the gas-phase reaction Mo(PF3)6 → Mo(PF3)5 + PF3
functional: a collision-limit estimate on ωB97M(2)//PBE0-D3(BJ)
remark: not checked against measurements
log10 of an upper bound on the high-pressure rate constant in s⁻¹ (200 °C): -0.4
log10 of an upper bound on the high-pressure rate constant in s⁻¹ (300 °C): 3.3
log10 of an upper bound on the high-pressure rate constant in s⁻¹ (400 °C): 5.9